Calculated properties

Formula, Symmetry, System, Method, Remark, Highest zone-center phonon frequency [cm-1]
Ga₃BP₄, Pmm2, -, PBEsol, without LO-TO splitting, 657
CoIn, Pm-3m, -, MACE-MPA-0 (machine-learned potential), without LO-TO splitting, 181
Rb3CuI2, Immm, +1.5% biaxial strain in the (001) plane, LDA+U, without LO-TO splitting, 89
TaVAl, Imma, -, MACE-MPA-0 (machine-learned potential), without LO-TO splitting, 441
ordered Al₀.₂₅In₀.₇₅As₀.₂₅Sb₀.₇₅, Pmm2, -, PET-OMAD-S (machine-learned potential), without LO-TO splitting, 310
Ti₃Ni₂Ga, P4/mmm, -, MACE-MPA-0 (machine-learned potential), without LO-TO splitting, 258
MgY₂ZrN₄, I-42m, -, PBEsol, without LO-TO splitting, 670
Cs2MoOI5, I4mm, -, HSE06, not the ground state; without LO-TO splitting, 1027